Relaxed structures from a DFT study of the reaction O-SiH2(NHtBu)* + H2O2 → O-SiH(NHtBu)(OH)* + H2O (oxidant's insertion; following O-H* + SiH2(NHtBu)2 → O-SiH2(NHtBu)* + tBuNH2; the grafted Si is bonded to one O of the surface) on α-cristobalite SiO2(101) with 4.9 single silanols per nm²

They can include metastable forms, forms that only their symmetry keeps from distorting, and reference structures, such as a clean host or a free molecule. Many lattices were held, and may come from another functional. Learned potentials proposed many of the starting structures, and made any amorphous part.

A slab (4 C, 27 H, 1 N, 65 O and 33 Si atoms), relaxed in r2SCAN+rVV10 with the first 40 atoms held:
130
Lattice="12.8567 0 0 -2.0524 12.6918 0 0 0 25" pbc="T T F"
H 7.08 2.814 6
H 3.353 5.987 6
H -0.375 9.16 6
H 8.755 12.333 6
H 1.73 0.184 6.474
H 10.859 3.357 6.474
H 7.132 6.53 6.474
H 3.405 9.703 6.474
O 5.86 1.102 7.332
O 2.133 4.275 7.332
O 11.262 7.448 7.332
O 7.535 10.621 7.332
Si 6.589 2.542 7.355
Si 2.862 5.715 7.355
Si -0.866 8.888 7.355
Si 8.264 12.061 7.355
Si 2.254 0.295 7.843
O 9.267 0.518 7.774
Si 11.383 3.467 7.843
O 5.539 3.691 7.774
Si 7.656 6.64 7.843
O 1.812 6.864 7.774
Si 3.929 9.813 7.843
O 10.941 10.037 7.774
O 0 2.816 7.898
O 9.129 5.989 7.898
O 5.402 9.162 7.898
O 1.675 12.335 7.898
Si 5.232 0.017 8.345
O 2.383 1.84 8.29
Si 1.505 3.19 8.345
O 11.512 5.013 8.29
Si 10.634 6.363 8.345
O 7.785 8.186 8.29
Si 6.907 9.536 8.345
O 4.058 11.358 8.29
O 7.806 2.577 8.414
O 4.078 5.75 8.414
O 0.351 8.923 8.414
O 9.481 12.096 8.414
Si 9.11 1.722 8.848
Si 5.38 4.893 8.849
O 10.41 2.679 8.864
O 6.68 5.851 8.864
Si 1.65 8.062 8.85
O 2.951 9.022 8.868
Si 10.775 11.237 8.851
O -0.772 12.186 8.868
O 5.225 0.623 9.843
O 1.554 3.829 9.826
O 10.688 7.023 9.813
O 6.898 10.18 9.829
O 5.209 4.303 10.343
O 1.466 7.443 10.331
O 10.514 10.67 10.34
O 8.946 1.155 10.351
O 0.185 2.104 11.237
O 9.225 5.345 11.183
Si 10.016 6.755 11.247
Si 4.612 0.423 11.323
Si 0.912 3.551 11.275
O 5.454 8.566 11.301
Si 6.275 9.964 11.301
O 1.757 11.711 11.393
O -0.15 4.724 11.611
O 8.992 7.95 11.59
O 3.62 1.65 11.668
O 5.3 11.187 11.698
Si 9.473 1.394 11.865
Si 5.72 4.542 11.862
Si 1.952 7.644 11.862
O -0.323 10.156 11.932
Si 11.067 10.817 11.853
O 10.934 0.755 12.097
O 7.188 3.916 12.105
O 3.427 7.032 12.109
O 9.605 2.962 12.227
O 5.852 6.118 12.193
O 2.073 9.212 12.216
Si 8.731 4.314 12.337
O -1.626 12.368 12.285
O 5.815 0.479 12.402
Si 12.488 1.079 12.372
O 2.061 3.609 12.414
O 11.174 6.743 12.378
Si 4.961 7.453 12.372
O 7.47 9.949 12.389
Si 1.178 10.552 12.371
Si -0.371 5.867 12.739
O 8.423 0.662 12.841
Si 3.408 2.795 12.801
O 4.675 3.801 12.844
O 0.907 6.857 12.818
Si 8.767 9.058 12.751
O 10.056 10.033 12.847
Si 5.103 12.359 12.801
O -0.158 1.772 13.834
O 8.948 5.024 13.793
O 5.121 8.04 13.886
O 1.238 11.013 13.921
H 9.849 4.973 14.145
H 0.729 1.698 14.214
O -0.721 5.165 14.168
H 6.031 8.185 14.185
O 8.408 8.315 14.155
O 3.105 2.163 14.262
H -0.361 4.283 14.319
H 8.702 7.4 14.252
O 4.923 11.748 14.279
H 1.935 10.503 14.462
H 3.814 1.71 14.747
H 3.85 9.473 14.844
H 1.947 12.376 14.877
H 2.567 7.493 15.289
H 1.081 8.458 15.348
O 4.72 0.061 15.424
N 3.256 10.065 15.428
Si 3.9 11.672 15.546
C 1.924 8.093 15.941
C 2.711 9.252 16.551
H 1.532 7.438 16.723
H 4.529 8.097 16.785
H 0.975 10.537 16.79
H 4.633 12.004 16.776
C 3.861 8.707 17.4
C 1.791 10.129 17.393
H 4.443 9.523 17.84
H 2.335 10.965 17.846
H 3.482 8.081 18.212
H 1.355 9.54 18.203

A slab (4 C, 27 H, 1 N, 65 O and 33 Si atoms), relaxed in r2SCAN+rVV10 with the first 40 atoms held:
130
Lattice="12.8567 0 0 -2.0524 12.6918 0 0 0 25" pbc="T T F"
H 7.08 2.814 6
H 3.353 5.987 6
H -0.375 9.16 6
H 8.755 12.333 6
H 1.73 0.184 6.474
H 10.859 3.357 6.474
H 7.132 6.53 6.474
H 3.405 9.703 6.474
O 5.86 1.102 7.332
O 2.133 4.275 7.332
O 11.262 7.448 7.332
O 7.535 10.621 7.332
Si 6.589 2.542 7.355
Si 2.862 5.715 7.355
Si -0.866 8.888 7.355
Si 8.264 12.061 7.355
Si 2.254 0.295 7.843
O 9.267 0.518 7.774
Si 11.383 3.467 7.843
O 5.539 3.691 7.774
Si 7.656 6.64 7.843
O 1.812 6.864 7.774
Si 3.929 9.813 7.843
O 10.941 10.037 7.774
O 0 2.816 7.898
O 9.129 5.989 7.898
O 5.402 9.162 7.898
O 1.675 12.335 7.898
Si 5.232 0.017 8.345
O 2.383 1.84 8.29
Si 1.505 3.19 8.345
O 11.512 5.013 8.29
Si 10.634 6.363 8.345
O 7.785 8.186 8.29
Si 6.907 9.536 8.345
O 4.058 11.358 8.29
O 7.806 2.577 8.414
O 4.078 5.75 8.414
O 0.351 8.923 8.414
O 9.481 12.096 8.414
Si 9.109 1.723 8.848
Si 1.644 8.066 8.85
Si 10.779 11.239 8.847
O 10.41 2.679 8.863
Si 5.377 4.892 8.858
O 6.68 5.848 8.866
O 2.957 9.011 8.87
O -0.771 12.19 8.867
O 5.294 0.627 9.84
O 1.554 3.84 9.818
O 10.679 7.015 9.817
O 6.904 10.115 9.857
O 8.948 1.155 10.35
O 1.368 7.507 10.339
O 10.544 10.673 10.339
O 5.189 4.322 10.361
O 0.155 2.109 11.196
O 9.205 5.346 11.196
O 1.852 11.591 11.24
Si 4.656 0.332 11.291
Si 0.908 3.542 11.258
Si 10.014 6.747 11.254
Si 6.319 9.903 11.347
O 5.526 8.496 11.443
O 3.604 1.515 11.622
O -0.142 4.713 11.617
O 9.007 7.955 11.608
O 5.327 11.129 11.697
Si -1.745 10.848 11.844
Si 9.461 1.394 11.868
Si 5.672 4.49 11.901
O 3.385 6.975 11.907
Si 1.915 7.631 11.854
O -0.278 10.196 11.944
O 10.924 0.759 12.111
O 7.163 3.902 12.106
O 9.581 2.962 12.241
Si 8.701 4.312 12.345
O 5.752 6.041 12.347
O 2.062 9.173 12.338
Si 1.238 10.572 12.348
O -1.606 12.404 12.261
O 5.802 0.364 12.439
Si 12.48 1.097 12.352
O 2.077 3.549 12.376
O 11.177 6.725 12.378
Si 4.859 7.388 12.424
O 7.521 9.946 12.43
Si 3.376 2.657 12.749
O 8.405 0.649 12.828
O 4.656 3.642 12.837
Si -0.376 5.845 12.751
O 0.909 6.825 12.836
Si 8.842 9.071 12.771
O 10.106 10.073 12.841
Si 5.13 12.292 12.807
O -0.147 1.808 13.804
O 8.898 5.027 13.801
O 1.334 11.294 13.798
O 4.679 7.92 13.938
H 0.762 1.771 14.14
H 9.802 5.012 14.15
O 3.008 1.934 14.164
O -0.74 5.127 14.168
H 8.598 7.397 14.226
O 8.653 8.361 14.217
H 3.302 1.019 14.264
H -0.426 4.222 14.29
O 5.06 11.661 14.284
H 1.922 10.835 14.438
H 5.334 8.413 14.507
H 3.346 9.14 14.674
O 3.206 9.948 15.204
H 6.773 9.851 15.412
Si 4.61 10.738 15.533
N 5.865 9.57 15.774
H 6.475 6.959 16.049
H 7.909 7.907 16.494
H 4.303 11.609 16.679
C 6.911 7.605 16.816
H 4.168 7.738 16.826
C 6.033 8.829 17.065
C 4.662 8.378 17.561
H 7.009 7.025 17.737
H 7.67 10.086 17.733
H 4.002 9.223 17.779
C 6.699 9.738 18.099
H 6.078 10.612 18.313
H 4.782 7.808 18.486
H 6.865 9.2 19.037

A slab (4 C, 27 H, 1 N, 65 O and 33 Si atoms), relaxed in r2SCAN+rVV10 with the first 40 atoms held:
130
Lattice="12.8567 0 0 -2.0524 12.6918 0 0 0 25" pbc="T T F"
H 7.08 2.814 6
H 3.353 5.987 6
H -0.375 9.16 6
H 8.755 12.333 6
H 1.73 0.184 6.474
H 10.859 3.357 6.474
H 7.132 6.53 6.474
H 3.405 9.703 6.474
O 5.86 1.102 7.332
O 2.133 4.275 7.332
O 11.262 7.448 7.332
O 7.535 10.621 7.332
Si 6.589 2.542 7.355
Si 2.862 5.715 7.355
Si -0.866 8.888 7.355
Si 8.264 12.061 7.355
Si 2.254 0.295 7.843
O 9.267 0.518 7.774
Si 11.383 3.467 7.843
O 5.539 3.691 7.774
Si 7.656 6.64 7.843
O 1.812 6.864 7.774
Si 3.929 9.813 7.843
O 10.941 10.037 7.774
O 0 2.816 7.898
O 9.129 5.989 7.898
O 5.402 9.162 7.898
O 1.675 12.335 7.898
Si 5.232 0.017 8.345
O 2.383 1.84 8.29
Si 1.505 3.19 8.345
O 11.512 5.013 8.29
Si 10.634 6.363 8.345
O 7.785 8.186 8.29
Si 6.907 9.536 8.345
O 4.058 11.358 8.29
O 7.806 2.577 8.414
O 4.078 5.75 8.414
O 0.351 8.923 8.414
O 9.481 12.096 8.414
Si 9.106 1.722 8.845
O 10.41 2.676 8.864
Si 5.378 4.891 8.856
O 6.68 5.848 8.866
Si 1.65 8.068 8.857
O 2.958 9.015 8.867
Si 10.775 11.238 8.851
O -0.772 12.186 8.868
O 5.308 0.637 9.827
O 1.551 3.802 9.841
O 10.674 7.01 9.819
O 6.897 10.151 9.84
O 8.912 1.151 10.34
O 10.512 10.681 10.344
O 5.183 4.314 10.354
O 1.436 7.528 10.368
Si 4.618 0.34 11.247
O 0.103 2.102 11.224
O 9.191 5.331 11.186
O 1.791 11.611 11.175
Si 0.9 3.513 11.286
Si 9.995 6.736 11.25
O 5.497 8.497 11.335
Si 6.278 9.918 11.312
O 3.57 1.539 11.531
O -0.112 4.72 11.64
O 8.982 7.939 11.601
O 5.278 11.131 11.683
Si 9.409 1.379 11.861
Si 5.657 4.493 11.895
Si 1.905 7.703 11.909
Si 11.05 10.835 11.862
O -0.33 10.203 11.953
O 10.865 0.724 12.088
O 7.145 3.908 12.118
O 3.376 7.078 12.112
O 9.554 2.944 12.237
Si 8.689 4.304 12.343
O 5.734 6.051 12.313
Si 1.176 10.642 12.332
O -1.672 12.389 12.304
O 5.741 0.375 12.412
Si 12.408 1.081 12.362
O 2.045 3.466 12.436
O 11.153 6.71 12.379
Si 4.914 7.439 12.423
O 2.013 9.252 12.372
O 7.471 9.941 12.404
Si 3.394 2.611 12.732
O 8.344 0.645 12.817
O 4.631 3.647 12.825
Si -0.382 5.86 12.758
O 0.87 6.88 12.845
Si 8.767 9.048 12.764
O 10.052 10.03 12.849
Si 5.063 12.292 12.793
O 1.257 11.453 13.732
O -0.276 1.799 13.821
O 8.911 5.019 13.794
O 5.016 8.069 13.922
H 3.124 0.796 13.979
O 3.229 1.758 14.121
H 9.812 4.969 14.148
O -0.734 5.149 14.182
O 8.438 8.31 14.175
H 0.571 1.668 14.262
H -0.424 4.243 14.301
H 8.683 7.379 14.252
H 5.903 8.26 14.254
O 4.93 11.651 14.259
H 1.877 11.032 14.44
H 3.407 9.657 14.847
H 4.812 0.859 15.263
H 1.637 8.049 15.262
H 0.456 9.367 15.374
N 2.975 10.364 15.446
Si 4.08 11.697 15.651
O 5.381 0.418 15.906
C 1.185 8.78 15.939
C 2.255 9.677 16.559
H 3.721 8.087 16.715
H 0.651 8.229 16.718
H 5 11.548 16.788
H 0.931 11.369 16.871
C 3.235 8.822 17.364
C 1.608 10.733 17.448
H 4.01 9.439 17.826
H 2.357 11.376 17.922
H 2.712 8.281 18.158
H 1.034 10.248 18.242

A slab (4 C, 27 H, 1 N, 65 O and 33 Si atoms), relaxed in r2SCAN+rVV10 with the first 40 atoms held:
130
Lattice="12.8567 0 0 -2.0524 12.6918 0 0 0 25" pbc="T T F"
H 7.08 2.814 6
H 3.353 5.987 6
H -0.375 9.16 6
H 8.755 12.333 6
H 1.73 0.184 6.474
H 10.859 3.357 6.474
H 7.132 6.53 6.474
H 3.405 9.703 6.474
O 5.86 1.102 7.332
O 2.133 4.275 7.332
O 11.262 7.448 7.332
O 7.535 10.621 7.332
Si 6.589 2.542 7.355
Si 2.862 5.715 7.355
Si -0.866 8.888 7.355
Si 8.264 12.061 7.355
Si 2.254 0.294 7.843
O 9.266 0.518 7.774
Si 11.383 3.467 7.843
O 5.539 3.691 7.774
Si 7.656 6.64 7.843
O 1.812 6.864 7.774
Si 3.929 9.813 7.843
O 10.942 10.037 7.774
O 0 2.816 7.898
O 9.129 5.989 7.898
O 5.402 9.162 7.898
O 1.675 12.335 7.898
Si 5.232 0.017 8.345
O 2.383 1.84 8.29
Si 1.505 3.19 8.345
O 11.512 5.013 8.29
Si 10.634 6.363 8.345
O 7.785 8.186 8.29
Si 6.907 9.536 8.345
O 4.058 11.358 8.29
O 7.806 2.577 8.414
O 4.078 5.75 8.414
O 0.351 8.923 8.414
O 9.48 12.096 8.414
Si 9.11 1.721 8.849
O 10.41 2.678 8.865
Si 5.38 4.893 8.85
O 6.68 5.852 8.865
Si 1.651 8.063 8.85
O 2.952 9.023 8.869
Si 10.774 11.237 8.85
O -0.772 12.186 8.869
O 5.227 0.627 9.841
O 1.551 3.829 9.827
O 10.686 7.025 9.813
O 6.899 10.181 9.829
O 5.211 4.306 10.346
O 1.468 7.446 10.333
O 10.513 10.666 10.337
O 8.947 1.149 10.35
O 0.181 2.113 11.248
O 9.229 5.346 11.188
Si 10.017 6.759 11.248
Si 4.615 0.427 11.321
Si 0.913 3.557 11.279
O 5.465 8.564 11.307
Si 6.28 9.965 11.303
O 1.76 11.715 11.388
O -0.143 4.735 11.618
O 8.992 7.952 11.594
O 3.621 1.653 11.668
O 5.301 11.185 11.7
Si 11.073 10.816 11.847
Si 9.477 1.388 11.864
Si 5.725 4.542 11.865
Si 1.959 7.65 11.861
O -0.317 10.153 11.921
O 10.937 0.748 12.098
O 7.193 3.917 12.107
O 3.432 7.035 12.109
O 9.609 2.957 12.219
O 5.855 6.117 12.201
O 2.082 9.219 12.215
Si 8.738 4.31 12.339
O -1.616 12.368 12.271
O 5.819 0.482 12.398
Si 12.49 1.075 12.374
O 2.066 3.615 12.413
O 11.177 6.753 12.377
Si 4.966 7.453 12.378
O 7.478 9.958 12.389
Si 1.182 10.556 12.364
Si -0.367 5.882 12.741
O 8.427 0.658 12.843
Si 3.41 2.797 12.802
O 4.679 3.799 12.846
O 0.913 6.869 12.821
Si 8.773 9.065 12.752
O 10.065 10.035 12.845
Si 5.104 12.359 12.801
O -0.154 1.747 13.844
O 8.959 5.01 13.797
O 5.118 8.04 13.893
O 1.233 11.02 13.914
H 9.864 4.964 14.141
H 0.737 1.681 14.215
O -0.727 5.192 14.174
H 6.027 8.19 14.195
O 8.411 8.33 14.16
O 3.103 2.167 14.262
H 8.721 7.422 14.271
O 4.916 11.748 14.279
H -0.319 4.34 14.367
H 1.929 10.512 14.462
H 3.81 1.705 14.743
H 1.939 12.386 14.849
H 3.83 9.476 14.876
H 1.063 8.482 15.345
O 4.708 0.078 15.399
H 2.542 7.504 15.362
N 3.235 10.084 15.442
Si 3.885 11.69 15.54
C 1.885 8.129 15.974
C 2.662 9.301 16.572
H 0.922 10.592 16.738
H 1.465 7.503 16.766
H 4.612 12.037 16.771
H 4.467 8.142 16.881
C 1.725 10.202 17.37
C 3.789 8.776 17.462
H 2.26 11.051 17.808
H 4.368 9.601 17.888
H 1.274 9.638 18.189
H 3.389 8.178 18.286

A slab (4 C, 27 H, 1 N, 65 O and 33 Si atoms), relaxed in r2SCAN+rVV10 with the first 40 atoms held:
130
Lattice="12.8567 0 0 -2.0524 12.6918 0 0 0 25" pbc="T T F"
H 7.08 2.814 6
H 3.353 5.987 6
H -0.375 9.16 6
H 8.755 12.333 6
H 1.73 0.184 6.474
H 10.859 3.357 6.474
H 7.132 6.53 6.474
H 3.405 9.703 6.474
O 5.86 1.102 7.332
O 2.133 4.275 7.332
O 11.262 7.448 7.332
O 7.535 10.621 7.332
Si 6.589 2.542 7.355
Si 2.862 5.715 7.355
Si -0.866 8.888 7.355
Si 8.264 12.061 7.355
Si 2.254 0.295 7.843
O 9.267 0.518 7.774
Si 11.383 3.467 7.843
O 5.539 3.691 7.774
Si 7.656 6.64 7.843
O 1.812 6.864 7.774
Si 3.929 9.813 7.843
O 10.941 10.037 7.774
O 0 2.816 7.898
O 9.129 5.989 7.898
O 5.402 9.162 7.898
O 1.675 12.335 7.898
Si 5.232 0.017 8.345
O 2.383 1.84 8.29
Si 1.505 3.19 8.345
O 11.512 5.013 8.29
Si 10.634 6.363 8.345
O 7.785 8.186 8.29
Si 6.907 9.536 8.345
O 4.058 11.358 8.29
O 7.806 2.577 8.414
O 4.078 5.75 8.414
O 0.351 8.923 8.414
O 9.481 12.096 8.414
Si 9.109 1.722 8.848
O 10.409 2.679 8.864
Si 5.378 4.891 8.855
O 6.68 5.848 8.866
Si 1.649 8.067 8.853
O 2.956 9.017 8.868
Si 10.777 11.238 8.852
O -0.773 12.189 8.867
O 5.274 0.634 9.835
O 1.541 3.831 9.824
O 10.67 7.01 9.82
O 6.903 10.157 9.837
O 8.937 1.154 10.349
O 10.538 10.671 10.345
O 5.186 4.311 10.352
O 1.435 7.503 10.352
O 0.12 2.123 11.219
O 9.177 5.349 11.196
O 1.765 11.648 11.239
Si 4.605 0.37 11.276
Si 0.879 3.554 11.263
Si 9.985 6.753 11.251
O 5.475 8.52 11.322
Si 6.269 9.934 11.303
O 3.579 1.58 11.59
O -0.162 4.741 11.603
O 8.974 7.962 11.591
O 5.274 11.156 11.657
Si 9.424 1.392 11.874
Si 5.658 4.508 11.891
Si 1.909 7.684 11.89
Si 11.06 10.843 11.869
O -0.326 10.207 12.011
O 10.886 0.766 12.137
O 7.139 3.912 12.131
O 3.379 7.056 12.101
O 9.548 2.961 12.243
O 5.759 6.073 12.279
O 2.031 9.235 12.326
O -1.663 12.402 12.281
O 5.751 0.399 12.421
Si 12.442 1.106 12.371
O 2.037 3.575 12.394
Si 8.682 4.318 12.351
O 11.136 6.733 12.387
Si 4.913 7.443 12.4
O 7.452 9.952 12.404
Si 1.194 10.624 12.371
Si 3.353 2.694 12.744
Si -0.399 5.87 12.742
O 8.357 0.647 12.825
O 4.621 3.697 12.837
O 0.867 6.872 12.828
Si 8.759 9.068 12.758
O 10.037 10.056 12.846
Si 5.067 12.302 12.783
O -0.176 1.814 13.824
O 8.906 5.028 13.805
O 1.338 11.342 13.813
O 5.017 8.06 13.905
H 9.813 4.99 14.143
H 3.316 1.032 14.242
H 0.736 1.775 14.152
O 3.01 1.946 14.152
O -0.739 5.144 14.162
H 8.679 7.395 14.241
H 5.902 8.251 14.244
O 8.434 8.326 14.168
O 4.951 11.629 14.236
H -0.415 4.242 14.278
H 1.961 10.874 14.458
H 3.543 9.414 14.817
H 1.749 7.815 15.2
H 0.602 9.161 15.329
N 3.13 10.102 15.452
Si 4.207 11.428 15.668
C 1.309 8.542 15.889
H 3.46 12.655 16.006
C 2.397 9.392 16.541
H 3.819 7.762 16.649
H 0.752 7.986 16.648
O 5.313 11.092 16.822
H 1.116 11.108 16.902
H 6.027 11.718 16.967
C 3.353 8.488 17.321
C 1.771 10.433 17.462
H 4.143 9.072 17.797
H 2.536 11.03 17.97
H 2.809 7.936 18.093
H 1.174 9.938 18.232
